Computed values

According to r2SCAN, Si₃C in P4̄m2, No. 115 (+1.2% biaxial strain in the (001) plane) has a N(E) within ~0.2 eV of EF of 0.065 states/eV per atom, a total energy per atom referenced to zero strain of 3.150 meV atom⁻¹ and a direction-averaged in-plane stress σip (positive for tension) of 2.927 GPa.
At the PBE+D3(BJ) level, Ge2SiN4 in Cc (-1.5% biaxial strain in the (001) plane) shows an effective mass of electrons of 0.31 mₑ.
According to PBE, a sheet of TaNbSe₂S₂I₄ (+3% uniaxial strain in its plane, at right angles to a shortest lattice vector, other dimensions held) has an IP of 5.1 eV.
According to PBE, SrCaZrTiO6 in P4/n (-2.4% uniaxial strain along [110]) has a volume of 13 Å^3/atom.
According to SevenNet-0 (machine-learned potential), gallium aluminum nitride (Ga₂AlN₃) in P3m1, No. 156 (+2.4% uniaxial strain along [0001]) has a volume of 12 Å^3/atom.
According to PBEsol, SnSiTe in P4/nmm has a N(E) within ~0.2 eV of EF of 0.410 states/eV per atom.
At the PBE level, yttrium scandate in Pm3̄m, No. 221 shows a volume of 13 Å^3/atom.
According to GLLB-SC, CdZnS2 in P-4m2 (+0.5% biaxial strain in the (110) plane) has a calculated smallest direct gap of 2.576 eV.
At the PBEsol level, hafnium zirconium aluminum nitride (Hf₃Zr₃Al₂N₂) in Amm2, No. 38 (+3.6% biaxial strain in the (100) plane, other dimensions held) shows a mean NN distance of 2.404 Å, a minimum first-shell distance around N of 2.252 Å and a distance from N to its farthest first-shell neighbor of 2.312 Å.
According to PBE+U, strontium vanadium thallium oxide (SrV₂TlO₆) in P4/mmm, No. 123 has a volume of 12 Å^3/atom.
At the PBE level, InGa2As3 in C2221 shows a volume of 26 Å^3/atom.
At the PBE level, SnPbGe2 in P-4m2 (-3% uniaxial strain along [001], other dimensions held) (remark: doubtful: it includes the strain energy of another functional's geometry) shows a total energy per atom referenced to zero strain of 21.61 meV atom⁻¹.